First-principles data

Within r²SCAN, ordered Ga$_{0.25}$Al$_{0.75}$P (P-43m) is found to have a mass density of 2.78 g/cm3, a decomposition energy ΔE$_d$ (compound minus competing phases) of 3 meV/atom and an energy of cohesion of 4.08 eV/atom.
LaNi2Si (R-3m) was studied in r²SCAN, where its K$_0$ equals 109 GPa.
Within r2SCAN+rVV10, KAu(SO4)2 (C2/c) is found to have a mass density of 4.42 g/cm3, a decomposition energy ΔE$_d$ (compound minus competing phases) of -42 meV/atom and an energy of cohesion of 4.17 eV/atom.
Y4N3 (R-3m) was studied in linear response in r2SCAN, where its electron-phonon interaction constant λ equals 0.21.
Within r²SCAN, Ta$_4$MoAs$_4$ (I4/m) is found to have a K$_0$ of 139 GPa.
CaAs$_2$P (P-1) was studied in r2SCAN+rVV10, where its mass density equals 4.18 g/cm3, its decomposition energy ΔE$_d$ (compound minus competing phases) equals 27 meV/atom, its energy of cohesion equals 3.66 eV/atom and its density of states at the Fermi energy equals 0.03 per eV per atom.
Within GGA-PBEsol, ZnIn$_5$S$_8$ (F-43m) is found to have a ρ(300 K) of 65.6 μΩ-cm.
ScTi4N5 (Immm) was studied in linear response in PBEsol, where its electron-phonon interaction constant λ equals 0.59.